Formula	Symmetry	Case	Method	Remark	Result
YIrO4	#14	point defect P_O (site 1 of 4), 1/32 substitution	MACE-MPA-0 (machine-learned potential)	-	substitution energy 2.82 eV
SrPb2Te2Se	#71	-	GGA-PBEsol	-	hole mass (harmonic mean over directions) 0.181 m_e; shear modulus (Hill average) 23.24 GPa; Young's modulus (Hill average) 59.36 GPa; highest zone-centre vibration of the computed cell 131.8 cm⁻¹; energy of mixing from SrPb2Te3 and SrPb2Se3 in the Immm structure 13.07 meV/atom; Poisson's ratio (Hill average) 0.277
LaAg2Al2	#139	(100) surface plane, film 4.5 angstroms in thickness	SOGGA	-	density of states within about 0.2 eV of the Fermi level 0.908 states/eV per atom
MgBiO3	#146	-	LAK	doubtful: it includes the strain energy of another functional's geometry	energy of formation -1.83 eV/atom